Calculated properties

| Compound | Space group | Functional | Remark | Effective mass of electrons [m₀] |
|---|---|---|---|---|
| rhombohedral KZnSH | R-3m, #166 | DFT-PBEsol | - | 0.24 |
| trigonal GeBi$_{4}$STe$_{6}$ | P-3m1, #164 | r2SCAN+rVV10 | - | 0.26 |
| tetragonal MgCd$_{2}$HgS$_{4}$ | I-42m, #121 | mBEEF | - | 0.21 |
| trigonal NaMgCuF$_{6}$ | P312, #149 | DFT-PBEsol | doubtful | 6.26 |
| tetragonal CsAgI$_{2}$ | P4/nmm, #129 | DFT-r2SCAN | - | 0.42 |
| monoclinic K$_{4}$AuICl$_{2}$ | P2/m, #10 | SOGGA | - | 0.57 |
| orthorhombic SrPbTi$_{2}$O$_{6}$ | Pmm2, #25 | DFT-PBEsol | doubtful | 0.67 |
| NaScS2 | R3m | DFT-r2SCAN | - | 0.89 |
| NaIrS2 | R-3m | WC | - | 0.36 |
| orthorhombic Ag$_{2}$ZnSiSe$_{4}$ | Pmn2$_{1}$, #31 | mBEEF | - | 0.15 |
| trigonal PbH$_{2}$CdO$_{2}$Cl$_{2}$ | P3m1, #156 | DFT-r2SCAN | - | 0.35 |
| rhombohedral Zn$_{5}$Se$_{3}$Te$_{2}$ | R3m, #160 | optB86b-vdW | - | 0.08 |
| CsRb3Pt2H4 | Amm2 | DFT-PBEsol | - | 0.35 |
| trigonal Mg$_{2}$Al$_{2}$S$_{2}$Se$_{3}$ | P-3m1, #164 | MGGAC | - | 0.42 |
| orthorhombic KNaCuAs | Ama2, #40 | DFT-PBEsol | - | 0.31 |
| monoclinic titanium(IV) nitride | C2/m, #12 | AM05 | doubtful: the gap is so narrow that the bands may be inverted | 0.52 |
| monoclinic AuAsS$_{2}$ | Pm, #6 | BEEF-vdW | - | 0.38 |
| monoclinic ZrSn$_{2}$S$_{5}$Se | Cm, #8 | r2SCAN+rVV10 | - | 0.86 |
| triclinic Sr$_{4}$AsP$_{11}$ | P1, #1 | optB88-vdW | - | 0.65 |
| monoclinic In$_{3}$AlGaSb$_{5}$ | Cm, #8 | DFT-HSE06 | - | 0.04 |
| trigonal TlMgInCl$_{6}$ | P312, #149 | DFT-PBEsol | doubtful | 0.86 |
| Zn6SeTe5 | P3m1 | DFT-PBEsol | - | 0.11 |
| monoclinic Hf$_{3}$ZrO$_{8}$ | P2/m, #10 | DFT-PBEsol | - | 0.86 |
| MgCdB4C4 | P2/m | DFT-PBEsol | - | 0.53 |